Calculated properties

Formula & Symmetry & Method & Remark & Result \\
\hline
BaCa₂CuF₈ & P1̄ & r²SCAN+U & - & heat of formation -3.58 eV atom⁻¹ \\
La₂CoIrN & P4/mmm & DFT (r2SCAN) & - & average La Bader charge 1.54 e; average Co Bader charge 0.20 e; average Ir Bader charge -1.68 e; average N Bader charge -1.59 e \\
Zr₃TiBi₄ & Pmmn & r²SCAN+rVV10 & - & density of states at the Fermi level 0.54 per eV per atom \\
Y₃Mg₃RhGa₂ & P6̄2m & DFT (r2SCAN) & - & lightness (L*) 82; a* value -11; b* value 13; C* value in CIELAB color space 17 \\
Y₂CrC₂ & C2/m & DFT (r2SCAN) & - & logarithmic volume derivative of the magnetic moment 2.81; bulk modulus 109 GPa \\
Tl₃UCl₆ & P2₁/c & r²SCAN+U & - & average QTAIM atomic volume of Tl 33.1 Å^3; average QTAIM atomic volume of U 21.7 Å^3; average QTAIM atomic volume of Cl 34.6 Å^3 \\
Zr₉O₂N₄ & P3̄c1 & DFT (r2SCAN) & - & imaginary part of the interband dielectric function at 3 eV 11; imaginary part of the interband dielectric function at 5 eV 8.6 \\
Cs₂SrPa₂O₇ & I4/mmm & DFT (r2SCAN) & - & ratio of bulk modulus to shear modulus 1.98; longitudinal sound velocity 4.12 km s⁻¹; transverse sound velocity 2.26 km s⁻¹; v_m 2.52 km s⁻¹; Debye temperature T_D 280 K; minimum lattice thermal conductivity κ_min 0.67 W/(m·K) \\
CrO(SeO₄) & P1̄ & DFT (r2SCAN) & - & first-order pressure coefficient of the electronic gap -21.7 meV/GPa; calculated hydrostatic deformation potential of the gap (dE_g/dlnV) 1.33 eV; calculated a_V (lowest direct gap) 1.40 eV; logarithmic volume derivative of the magnetic moment 0.14; bulk modulus 61.5 GPa \\
LaPt10Bi & Pmmm & DFT (r2SCAN) & - & La 5d orbital occupancy per atom 2.0; barycentre of the filled part of the La 5d band referenced to the Fermi energy -3.40 eV; La 4f orbital occupancy per atom 0.2; barycentre of the filled part of the La 4f band referenced to the Fermi energy -2.18 eV; Pt 5d orbital occupancy per atom 8.9; barycentre of the filled part of the Pt 5d band referenced to the Fermi energy -3.34 eV \\
C14H22O8P2S2 & P-1 & r²SCAN+rVV10 & - & bulk modulus K 14 GPa \\
Zr₃NiPt₂Zn₂Al & Amm2 & DFT (r2SCAN) & metallic, and in good metals electrons carry most of the heat & ratio of bulk modulus to shear modulus 2.76; longitudinal sound velocity 4.90 km s⁻¹; transverse sound velocity 2.42 km s⁻¹; v_m 2.72 km s⁻¹; Debye temperature T_D 316 K; minimum lattice thermal conductivity κ_min 0.82 W/(m·K) \\
LaEuAl₃O₇ & P2₁ & r²SCAN shifted to the HSE06 gap & - & n_a(589 nm) 1.82; refractive index at 589 nm for light polarized along b 1.85; index of refraction along c at a wavelength of 589 nm 1.88 \\
Na₃Bi₂ScS₆ & C2/m & r²SCAN shifted to the HSE06 gap + SOC & - & calculated offset of the absorption onset above the band gap 0.32 eV; E_onset (direct absorption, α = 10/μm) 2.43 eV; direct absorption coefficient at 589 nm 0.00 per μm; η_max of an ideal 0.5 μm thick solar cell (direct transitions only) 14.4 % \\
ScCoGa & P6̄2m & DFT (r2SCAN) & - & volume per atom 15.4 Å³/atom \\
Ti₂RhAl₃ & P6₃/mmc & DFT (r2SCAN) & - & average QTAIM atomic volume of Ti 12.4 Å^3; average QTAIM atomic volume of Rh 30.8 Å^3; average QTAIM atomic volume of Al 12.5 Å^3 \\